{"formula": "TlCa2AsTe4", "sg": "Cm", "xc": "r2SCAN+rVV10", "magnetization M [Bohr magnetons per atom]": 0.00}
{"formula": "Tl2NiPtO6 (thallium nickel platinum oxide)", "sg": "R3", "xc": "r2SCAN+U", "magnetization M [Bohr magnetons per atom]": 0.00}
{"formula": "Rb4ZnSbCl3", "sg": "P6_3/mmc", "xc": "HSE06", "magnetization M [Bohr magnetons per atom]": 0.00}
{"formula": "LiIrS2", "sg": "R-3m", "xc": "r2SCAN+rVV10", "magnetization M [Bohr magnetons per atom]": 0.00}
{"formula": "Rb2NaTlCl4 (rubidium sodium thallium chloride)", "sg": "R-3m", "xc": "r2SCAN+rVV10", "magnetization M [Bohr magnetons per atom]": 0.00}
{"formula": "ThZnAsN", "sg": "R-3m", "xc": "r2SCAN", "magnetization M [Bohr magnetons per atom]": 0.00}
{"formula": "CaBrO2(ClO2)", "sg": "C2", "xc": "r2SCAN", "magnetization M [Bohr magnetons per atom]": 0.00}
{"formula": "BiSb2O4I", "sg": "P4/mmm", "xc": "r2SCAN", "magnetization M [Bohr magnetons per atom]": 0.00}
{"formula": "LiSi2P3", "sg": "Cc", "xc": "r2SCAN", "magnetization M [Bohr magnetons per atom]": 0.00}
{"formula": "AcAlSi (actinium aluminum silicide)", "sg": "I4_1md", "xc": "r2SCAN", "magnetization M [Bohr magnetons per atom]": 0.00}
{"formula": "Au2HgTl2Bi intermetallic", "sg": "Fmm2", "xc": "r2SCAN", "magnetization M [Bohr magnetons per atom]": 0.00}
{"formula": "IrOsO4", "sg": "Cmmm", "xc": "r2SCAN", "magnetization M [Bohr magnetons per atom]": 0.00}
{"formula": "ScGaO3 (scandium gallium oxide)", "sg": "C2/m", "xc": "r2SCAN", "magnetization M [Bohr magnetons per atom]": 0.00}
{"formula": "NaTl2F3", "sg": "I4/mmm", "xc": "r2SCAN", "magnetization M [Bohr magnetons per atom]": 0.00}
{"formula": "In5Sn3 intermetallic", "sg": "P2_1/m", "xc": "r2SCAN", "magnetization M [Bohr magnetons per atom]": 0.00}
{"formula": "Na3TlF6 (sodium thallium fluoride)", "sg": "P2_1/c", "xc": "r2SCAN", "magnetization M [Bohr magnetons per atom]": 0.00}
{"formula": "scandium phosphate (ScPO4)", "sg": "Cmcm", "xc": "r2SCAN+D4", "magnetization M [Bohr magnetons per atom]": 0.00}
{"formula": "YZrS2 (yttrium zirconium sulfide)", "sg": "R-3m", "xc": "r2SCAN", "magnetization M [Bohr magnetons per atom]": 0.00}
{"formula": "CaRhSi2", "sg": "Cmcm", "xc": "PBEsol", "magnetization M [Bohr magnetons per atom]": 0.00}
{"formula": "germania (GeO2)", "sg": "P-31m", "xc": "r2SCAN+rVV10", "magnetization M [Bohr magnetons per atom]": 0.00}
{"formula": "TaO2I", "sg": "Imm2", "xc": "r2SCAN+rVV10", "magnetization M [Bohr magnetons per atom]": 0.00}
{"formula": "Mg2PtCu intermetallic", "sg": "Fm-3m", "xc": "PBEsol", "magnetization M [Bohr magnetons per atom]": 0.00}
{"formula": "Pb2OSe", "sg": "Pmmn", "xc": "r2SCAN+rVV10", "magnetization M [Bohr magnetons per atom]": 0.00}
{"formula": "Sr2Cd3P (strontium cadmium phosphide)", "sg": "P-3m1", "xc": "r2SCAN", "magnetization M [Bohr magnetons per atom]": 0.00}
{"formula": "CuZnTlP4 (copper zinc thallium phosphide)", "sg": "F222", "xc": "r2SCAN+rVV10", "magnetization M [Bohr magnetons per atom]": 0.00}
{"formula": "HfZrAsBr2", "sg": "P3m1", "xc": "r2SCAN+rVV10", "magnetization M [Bohr magnetons per atom]": 0.00}
{"formula": "boron trioxide (B2O3)", "sg": "C2", "xc": "r2SCAN+rVV10", "magnetization M [Bohr magnetons per atom]": 0.00}
{"formula": "K2Al2As2O7", "sg": "P3", "xc": "r2SCAN+rVV10", "magnetization M [Bohr magnetons per atom]": 0.00}
{"formula": "SrYbRh4 intermetallic", "sg": "F-43m", "xc": "r2SCAN", "remark": "the magnetic order is undecided", "magnetization M [Bohr magnetons per atom]": 0.00}
{"formula": "Hf2BeSi (hafnium beryllium silicide)", "sg": "Amm2", "xc": "r2SCAN", "magnetization M [Bohr magnetons per atom]": 0.00}
{"formula": "Cd5Zr2S4Cl10", "sg": "P2", "xc": "r2SCAN+rVV10", "magnetization M [Bohr magnetons per atom]": 0.00}
{"formula": "LaNiIn3Sn intermetallic", "sg": "Cmcm", "xc": "r2SCAN", "magnetization M [Bohr magnetons per atom]": 0.00}